Compound	Case	Theory	Remark	Shortest P-Ru contact [angstrom]	Shortest P-Al contact [angstrom]	Bader charge q_B of the P impurity [e]	Change in grain boundary normal expansion with respect to the clean boundary [angstrom]
phosphorus replacing ruthenium at a Σ9 (221)/[1-10] symmetrical tilt grain boundary in RuAl with the CsCl structure	3.75 solute atoms per nm²	r²SCAN	the solute changed the boundary's structure	2.31	2.43	-0.94	0.19